Computed values

Task: estimate the DFT-r2SCAN result for La3Co2Ge7 (Cmmm).
Answer: plasma frequency 3.23 eV, rms Fermi velocity 3.84 ×10⁵ m/s, resistivity times mean free path 20.3 ×10⁻¹⁶ Ω m², lowest plasma frequency 2.01 eV, highest plasma frequency 3.88 eV and resistivity times mean free path along best axis 14.4 ×10⁻¹⁶ Ω m²

Q: What does DFT-r2SCAN give for trigonal LaCu2P2 (lanthanum copper phosphide) (P-3m1)?
A: The plasma frequency is 4.13 eV, the rms Fermi velocity is 4.52 ×10⁵ m/s, the resistivity times mean free path is 13.9 ×10⁻¹⁶ Ω m², the lowest plasma frequency is 3.99 eV, the highest plasma frequency is 4.20 eV and the resistivity times mean free path along best axis is 13.8 ×10⁻¹⁶ Ω m².

Task: estimate the DFT-r2SCAN result for tetragonal As1 Cu4 La1 P2 (P4/nmm).
Answer: plasma frequency 2.93 eV, rms Fermi velocity 5.86 ×10⁵ m/s, resistivity times mean free path 35.0 ×10⁻¹⁶ Ω m², lowest plasma frequency 2.64 eV, highest plasma frequency 3.07 eV and resistivity times mean free path along best axis 33.0 ×10⁻¹⁶ Ω m²

Task: estimate the DFT-r2SCAN result for Mg3Pd2In2 (R-3m).
Answer: plasma frequency 6.28 eV, rms Fermi velocity 10.6 ×10⁵ m/s, resistivity times mean free path 13.8 ×10⁻¹⁶ Ω m², lowest plasma frequency 3.54 eV, highest plasma frequency 7.27 eV and resistivity times mean free path along best axis 10.6 ×10⁻¹⁶ Ω m²

Task: estimate the DFT-r2SCAN result for tetragonal Ba-Ag-Zn compound Ba2Ag7Zn (P-4m2).
Answer: plasma frequency 3.95 eV, rms Fermi velocity 6.58 ×10⁵ m/s, resistivity times mean free path 22.0 ×10⁻¹⁶ Ω m², lowest plasma frequency 2.97 eV, highest plasma frequency 4.36 eV and resistivity times mean free path along best axis 18.3 ×10⁻¹⁶ Ω m²

Q: What does DFT-r2SCAN give for cubic Y3PbC (yttrium lead carbide) (Pm-3m)?
A: The plasma frequency is 3.21 eV, the rms Fermi velocity is 4.57 ×10⁵ m/s and the resistivity times mean free path is 22.0 ×10⁻¹⁶ Ω m².

Q: What does DFT-r2SCAN give for tetragonal Y-Mg compound Y5Mg3 (P4/mmm)?
A: The plasma frequency is 2.27 eV, the rms Fermi velocity is 2.66 ×10⁵ m/s, the resistivity times mean free path is 27.4 ×10⁻¹⁶ Ω m², the lowest plasma frequency is 1.01 eV, the highest plasma frequency is 2.69 eV and the resistivity times mean free path along best axis is 19.7 ×10⁻¹⁶ Ω m².

Q: What does DFT-r2SCAN give for tetragonal Ba-Pd-Ga-Sn compound BaPd2GaSn (P4/nmm)?
A: The plasma frequency is 4.52 eV, the rms Fermi velocity is 6.65 ×10⁵ m/s, the resistivity times mean free path is 16.5 ×10⁻¹⁶ Ω m², the lowest plasma frequency is 2.67 eV, the highest plasma frequency is 5.20 eV and the resistivity times mean free path along best axis is 12.5 ×10⁻¹⁶ Ω m².